DFT results

formula; case; method; remark; result
interstitial O in the stack Ru(0001)/amorphous SiO2/Ru(0001), with 1.1 additional O/nm²; site 9.4 Å from the electrode's outer plane (interface 1, in a-SiO2), 10.5×10¹³ /cm²; r²SCAN; one site in one model; "defect charge state with EF aligned to the electrode Fermi level -1 e; defect-to-electrode electron transfer (Bader charge analysis) -0.55; atoms-in-molecules (AIM) net charge on the oxygen atom -1.65 e; d_min of the O atom (bond to Si) 1.58 Å"
a-InGaO (In:Ga = 3:1); "O atom (of a hydroxyl; neighbours In at 2.25 Å (which has 6 O), Ga at 2.28 Å (5 O), In at 2.29 Å (4 O); H at 1.003 Å; 1.0 Å from the defect) at interstitial H (charge -1; as a hydroxyl; nearest metals In at 2.6 Å, In at 2.6 Å, In at 2.7 Å, Ga at 2.8 Å and Ga at 2.9 Å)"; LAK on r2SCAN geometries; "such values missed their lab check; a learned potential made the glass; it may ionize in a larger cell; metals trap two of the electrons, and in HSE06 such forms are almost never as stable as charge +1"; "¹⁷O quadrupolar coupling constant C_Q 4.80 MHz; electric-field-gradient (EFG) asymmetry η 0.82"
Si dangling bond (backed by three O) near the interface of SiO2 on Si(001) under 1.5% biaxial compression; 3.3 Å from interface 2 on the amorphous SiO2 side; r²SCAN; "one site in one model; one charge is only metastable; the same calculation in HSE06 missed its lab check"; "defect level (+1/0) above EV of silicon -0.38 eV; defect level (0/-1) above EV of silicon 1.44 eV"
NH2/NH-terminated amorphous Si3N4 (4.3 NH2/nm², 4.3 NH/nm²); reaction N-H* + Ru(dmbd)(CO)3 → N-Ru(CO)3(dmbd·H)* (Ru(dmbd)(CO)3 = tricarbonyl(2,3-dimethylbutadiene)ruthenium), A = 1.16 nm², P = 10 Pa; transition-state theory on rev-vdW-DF2//r2SCAN+rVV10; "this method missed its lab check on sticking probabilities; a lower path may exist; its edge-sharing tetrahedra may be unusually reactive; one patch of a glass that a learned potential made; the product can fall back, so it assumes a further step that takes 1 s; the slab has a lower form; with estimated vibrations"; "log10 of the site-normalized net reaction rate in s⁻¹ at 150 °C, with competing channels neglected -21.2; log10 of the site-normalized net reaction rate in s⁻¹ at 250 °C, with competing channels neglected -19.8; log10 of the site-normalized net reaction rate in s⁻¹ at 350 °C, with competing channels neglected -18.7; log10 of the site-normalized net reaction rate in s⁻¹ at 450 °C, with competing channels neglected -18.0"